DFT results

GGA-PBEsol run on Mg4PbSiO8 (space group F-43m), +3% biaxial strain in the (111) plane finished: V/N = 11 Å³/atom
CHGNet 0.3.0 (machine-learned potential) run on BaAl₂B₂O₇ (space group R32), -3% (0001) biaxial strain finished: strain energy = 7.317 meV per atom, average in-plane stress (σ_xx + σ_yy)/2 (tensile > 0) = -2.726 GPa
MACE-MPA-0 (machine-learned potential) run on zinc metastannate (space group R32) finished: Voigt–Reuss–Hill shear modulus = 49.76 GPa, Young's modulus E in the Hill approximation = 135.0 GPa, single-crystal elastic constant C11 = 246.5 GPa, single-crystal elastic constant C12 = 141.7 GPa, single-crystal elastic constant C13 = 101.0 GPa, single-crystal elastic constant C33 = 238.2 GPa
PBE+D3(BJ) run on Mo₂S₂SeTe (space group P3m1) finished: V/N = 19 Å³/atom